Computed values

Within HSE06 ΔSCF on r2SCAN geometries, an In atom (with a share of the trapped electrons; neighbours O at 2.14, 2.14, 2.39 and 2.46 Å; nearest metal Zn at 2.60 Å; 1.85 Å from the defect) at an O vacancy holding one H (charge -1; as H on metal; the missing O was bonded to 2 In and 2 Zn; nearest metals Zn at 1.6 Å, In at 1.9 Å, Zn at 2.3 Å, In at 2.8 Å and Zn at 3.5 Å) in amorphous phase of In-Ga-Zn-O with 1:1:2 cation stoichiometry (remark: not checked against measurements; a learned potential made the glass; metals trap two of the electrons, and in HSE06 such forms are almost never as stable as charge +1; without the cell's charged background, about 0.2 eV higher per unit of positive charge) is found to have a core-level In 3d binding-energy shift (relative to its element's mean in the defect-free film) of -0.42 eV. a freestanding (111)-oriented Hf0.5Zr0.5O2 thin film 5 cation layers thick, cut from the ferroelectric orthorhombic Pca2_1 phase (polar axis along c, alternating Hf and Zr planes, 4 H2O adsorbed on each surface and 1 H⁺ transferred from the positive to the negative surface per 45 Å² cell) was studied in r2SCAN+rVV10 (remark: not checked against measurements; some molecules are loosely bound and turn easily; sensitive to the arrangement of H), where its vacuum level at the polarization's positive face minus that at its negative face equals 0.68 eV and its change in ionisation energy from the bare film (from the bulk band edge, mean of both faces) equals -1.72 eV.